DFT results

[RPBE at r²SCAN's lattice] GaN, As_N-Be_Ga pair, Cs geometry, charge q = 0: average Be–N bond length over 3 bonds to the defect Be = 1.721 Å
[r²SCAN+rVV10] InP (111)A (clean, 2x2 reconstruction), reaction PH2C(CH3)3(g) → PHC(CH3)3* + H* (dissociative adsorption; PHC(CH3)3 goes to the In atom and H to the P atom) at two bonded surface atoms (bare In and bare P), 1.80 nm² surface cell: Bader net atomic charge on the reacting In atom, transition state = 0.89 e, Bader net atomic charge on the reacting H atom, transition state = 0.03 e
[LAK on r²SCAN geometries] amorphous Ga-Zn oxide (Ga:Zn = 2:1), O atom (bonded to 2 Ga and 2 Zn; 2.54 Å from the defect) at an O vacancy (charge 0; the missing O was bonded to 2 Ga and 1 Zn; nearest metals Ga at 1.7 Å, Zn at 1.7 Å, Ga at 2.4 Å, Ga at 3.2 Å and Ga at 3.5 Å) (remark: such values missed their lab check; a learned potential made the glass): ¹⁷O C_Q = 2.85 MHz
[rev-vdW-DF2] β-Si3N4(0001) with 6.0 NH2 and 6.0 NH per nm², band of the bend of CH bonded to two C and Ru (mixed with the C-C stretch of CH bonded to two C and Ru; the highest in wavenumber of 7 such; 2 modes per cell) at the reacting site after the step Ru(chd)(CO)3 → Ru(chd)(CO)2* + CO (chd = 1,3-cyclohexadiene), 1.5 nm² cell (remark: not checked against measurements; the product may have lower forms): out-of-plane IR intensity per cell = 0.0 km/mol
[HISS] C DB (three Si back bonds) with the DB atom replaced by B near the interface of SiO₂ on the (0001) and (000-1) faces of 4H-SiC, interface 2 (SiO₂ on the carbon face, (000-1), of 4H-SiC), 1.0 Å into the 4H-SiC (remark: one site in one model; the same calculation in HSE06 missed its lab check): thermodynamic charge-state transition energy (+1/0) measured from the valence band top of 4H-SiC = 0.10 eV, thermodynamic charge-state transition energy (0/-1) measured from the valence band top of 4H-SiC = 2.59 eV
[DFT (r2SCAN)] copper (111) (clean starting surface, added bromine coverage 18.2 nm⁻²), recoil ejection of Br from the surface, 0.66 nm² slab at 0 K, outermost Br launched along the outward normal, 2 bonds to substrate Cu: mean Br-Cu bond length between it and the substrate before the kick = 2.37 Å, QTAIM charge of the kicked Br atom prior to the kick = -0.42 e, average Bader charge on the bonded Cu neighbours prior to recoil = 0.63 e
[r²SCAN+rVV10] amorphous InGaZnO4 with 6.9 OH per nm², band of the O-H stretch of weakly hydrogen-bonded OH bonded to Ga and W (one mode per cell) at the reacting site before the step O-H* + O-WF5* → (O)2WF4* + HF (earlier: WF6 binds at O-H and loses F as HF), 1.2 nm² cell (remark: not checked against measurements; one small patch, and a learned potential made the glass): out-of-plane IR intensity per cell = 84 km/mol
[DFT (r2SCAN)] amorphous phase of In-Ga-Zn-O with 1:1:2 cation stoichiometry, O atom (bonded to 2 Ga and 1 Zn; 3.74 Å from the defect) at interstitial H (charge -1; as H on metal; nearest metals Ga at 1.6 Å, In at 2.2 Å, Zn at 2.6 Å, Zn at 2.7 Å and Ga at 3.6 Å) (remark: not checked against measurements; a learned potential made the glass; usually not the lowest form at this charge; includes a lasting rearrangement of the glass; without the cell's charged background, about 0.2 eV higher per unit of positive charge; with the core hole its sign may differ): O 1s binding energy shift in the initial-state approximation, relative to the O mean in the pristine film = 0.08 eV, initial-state oxygen 1s core-electron binding energy minus that of the same atom without the defect = -0.13 eV
[r²SCAN + one-dimensional multiphonon theory with HSE06 coupling] HfZrO4 (Pc), S on O's site, on the O site with 2 Hf + 1 Zr neighbours at a mean 2.11 Å, net spin 1 μB at charge +3 and 0 μB at charge +2, in a metastable form at charge +3 (remark: one charge is never the lowest (negative U); one charge would lose its carrier to a band; the host also self-traps holes; from an extrapolated curve; such values missed their lab check badly, and real capture can be far faster): hole capture cross-section σ_p at room temperature via direct multiphonon emission, defect charge q = +2 before capture = 3.4e-23 cm²
[harmonic transition-state theory on rev-vdW-DF2] reaction Mo(CH2CHCH2)Cp(CO)2* → MoCp(CO)2* + CH2CHCH2* on Mo(110) precovered with 9.1 CO per nm², surface cell area 1.75 nm² (remark: this method missed its lab check on clean surfaces' barriers; the barrier may be far too high, as the path may not begin at the reactant's lowest pose; any barrier to entering the layer is left out; may be too fast, as any rise to the separated fragments isn't counted): log10 γ (reaction probability per gas-phase collision with the surface, no blocking by the layer, 300 °C) = 0.0
[ωB97M-V/C-PCM//B3LYP-D4 with no outer waters and a literature proton hydration energy] aqueous protolytic equilibrium [Mn(C₆H₅N₃)(H₂O)₅]²⁺ ⇄ [Mn(C₆H₄N₃)(H₂O)₅]⁺ + H⁺, ligand, in any protonation state: benzotriazole (remark: the same calculation in ωB97M-V/SMD missed its lab check; a structure keeps a stray imaginary mode): −log K_a at 25 °C = 2.7
[DFT (r2SCAN)] HfN (Fm-3m), free-standing 1.28 nm diameter [110] nanowire, 36-atom Hf₁₈N₁₈ repeat unit, axial transport at 300 K, atomic-sphere projection (remark: magnetic here, unlike the bulk, perhaps spuriously; another spin state competes): fraction of the ballistic conductance carried by undercoordinated atoms = 59.0 %
[rev-vdW-DF2] single F atom on IrAl(110) (Al/Ir termination) with 15.6 preadsorbed Al per nm², surface cell area 1.02 nm² (remark: the surface itself rearranges): total net Bader charge summed over the adsorbate atoms = -0.89 e, adsorption-induced work function shift Δφ = 0.60 eV, highest harmonic vibrational frequency of the adsorbate = 584 cm-1
[r²SCAN ΔSCF on HSE06 geometries] orthorhombic Hf0.5Zr0.5O2(100) on amorphous SiO2, O atom (bonded to 1 H at 0.98 Å, 1 Si at 1.64 Å and 1 Hf at 2.30 Å; bonded to the added H; 0.7 Å into the amorphous SiO2 from the interface) at an O vacancy with added H (charge +3; 1.4 Å into the amorphous SiO2 from the interface) in a stack (remark: atoms' shifts narrowly missed their lab check; one small model of the interface; the alloy is an ordered stand-in; includes a wider rearrangement of the stack; atoms move off their sites; the passivant doesn't stay bonded at the defect): O 1s core-level shift relative to the same atom in the defect-free structure = 3.48 eV
[LAK on r²SCAN geometries] SiC (polytype 3C, space group F-43m, dopant O, Si-site dopant occupancy 3.12%, concentration 1.5×10²¹ cm⁻³), periodically repeated neutral impurities of C_2v symmetry, r2SCAN lattice of the pure host, spin-orbit coupling not included (remark: not checked against measurements): calculated average energy above E_V of the second-lowest majority-spin defect band in the gap = 0.60 eV, calculated second-lowest majority-spin gap impurity band minimum relative to the VBM = 0.49 eV, calculated E_top − E_VBM of the second-lowest majority-spin impurity band in the gap = 0.77 eV, fractional occupancy of the second-lowest impurity band in the band gap, majority spin = 100 %, on-site O contribution to the second-lowest majority-channel impurity band in the forbidden gap = 23 %, share of the second-lowest majority-spin intragap impurity band carried by the host atoms adjacent to the O dopant = 44 %
[ωB97M-V/SMD//B3LYP-D4] the aqueous cleavage of the Si-Si bond of SiH(OSiH3)2-SiH3 (a cluster model of silicon's native oxide) by water (helped by H3PO4), 3 further explicit waters, etchant at 1 mol/L, associative path (remark: this method missed its lab check): Gibbs free energy of the reactant complex relative to the separated reactants at 25 °C = 35.3 kJ mol⁻¹, free energy of TS1 (Si–O formation with H transfer) relative to the isolated reactants at 25 °C = 90.2 kJ mol⁻¹, Gibbs free energy change for forming the intermediate adduct from the separated reactants at 25 °C = 77.6 kJ mol⁻¹, Gibbs free energy change from the separate reactants to transition state 2 (Si–Si bond rupture with 2 H transfers) at 25 °C = 106.8 kJ mol⁻¹, Gibbs energy ΔG of the post-reactive complex relative to the reactants at infinite separation (25 °C) = -94.4 kJ mol⁻¹
[hybrid DFT (HSE06)] a regular Hf-O bond near the interface of HfO2 on GaN(0001), 1.4 Å into the amorphous HfO2 from interface 1, the Ga face, (0001), of GaN against HfO2, total charge 0, reaction: among the atoms of Hf-O + H2, a step that breaks H-H and forms O-H, Hf-H and Hf-H (remark: one path at one site in one model; a more direct path may be much lower; not checked against measurements): TS energy referenced to the separated reactants, neutral site and gas-phase H₂ = 2.20 eV
[PBE0-D3(BJ) on r²SCAN+rVV10 geometries] silicon-rich hydrogenated amorphous silicon nitride (SiN:H) with 13% H (modelled as Si52N56H16), reaction Si-Si + HCl → Si-Cl + H-Si of one molecule with one Si-Si bond, at one 2.28 Å bond picked as typical, with the attacked Si bonded to 2 N and 2 Si, and the leaving Si to 2 N and 2 Si at angles of 86°, 102° and 119° to the bond (remark: the same calculation in r2SCAN+rVV10 missed its lab check on reaction energies; the glass is a bond-switching model; other bonds change too; the attacked bond doesn't fully break): reaction energy ΔE referenced to the isolated molecule and the bare glass, negative if favorable = 0.59 eV
[r²SCAN+rVV10] a shorted capacitor of polar (Pca21) HfO2 (001) between Mo(110) electrodes, 10 cation planes thick, bcc Mo strained to fit the film, abrupt single-domain model, polarization counted from cubic fluorite, planes counted from the interface that the polarization points away from (remark: not checked against measurements): out-of-plane polar cation–anion displacement δ_z in cation plane 2 = 0.28 Å, out-of-plane polar cation–anion displacement δ_z in cation plane 3 = 0.30 Å, out-of-plane polar cation–anion displacement δ_z in cation plane 4 = 0.30 Å, out-of-plane polar cation–anion displacement δ_z in cation plane 5 = 0.30 Å, out-of-plane polar cation–anion displacement δ_z in cation plane 6 = 0.30 Å, out-of-plane polar cation–anion displacement δ_z in cation plane 7 = 0.30 Å
[r²SCAN+rVV10] hydroxyl-terminated hexagonal La₂O₃(0001) with a surface OH density of 10.0 nm⁻², C atom (in C8H20N2OTa; bonded to N and 3 C) of the adsorbed product of the step O-Ta(NtBu)(NEt2)2* + H2O → O-Ta(NtBu)(NEt2)(OH)* + HNEt2 (earlier: Ta(NtBu)(NEt2)3 binds at O-H and loses NEt2 as HNEt2), adsorbed at an areal density of 0.83/nm² (remark: one of several forms of this termination; the surface is metastable, as it has a lower form; the product may have lower forms): bonded C–N distance = 1.44 Å, C-C bond distance = 1.54 Å, perpendicular height above the outermost heavy atom of the adsorbate-free substrate = 3.1 Å
[r²SCAN+rVV10] fluorinated monoclinic HfO2(-111), with 18.3 F per nm², Mo atom (bonded to O and 4 Cl, and to F of the surface) of intact adsorbed MoOCl4, coverage 0.76 per nm² (remark: the surface is metastable, as it has a lower form): bonded Mo–O distance = 1.65 Å, Mo-Cl bond length (min) = 2.28 Å, longest Mo-Cl bond distance = 2.34 Å, Mo(adsorbate)-F(surface) bond distance = 2.46 Å, perpendicular height above the outermost heavy atom of the adsorbate-free substrate = 2.4 Å
[DD-RSH-CAM] zinc blende AlP, Ptᵢ (remark: a lower state may be missing; a charge may not be stable; this method missed its lab check): maximum stable charge state, q_max = 2 e
[hybrid DFT (HSE06)] missing Ga atom near the Al₂O₃/Ga-terminated GaAs(001) interface, 3.2 Å into the GaAs from interface 1, the upper cation-terminated (001) face of GaAs against Al₂O₃, site bonded to 4 As (remark: one site in one model; this method missed its lab check): A_iso(75As) of the atom with the highest spin population, q = -2 = 398.7 MHz
[r²SCAN+rVV10] non-crystalline MgAl₂O₄, one He atom, at one cell's bottleneck, in a ring of 2 Al, 2 Mg and 4 O atoms, centred 1.87 Å from the nearest atom of the undisturbed glass, closest contact He to Al 2.05 Å, at the transition state (remark: a learned potential made the glass): helium partial charge from Bader analysis = -0.05 e, greatest distance moved by any atom of the glass = 0.26 Å, glass-network distortion energy ΔE_dist = 0.21 eV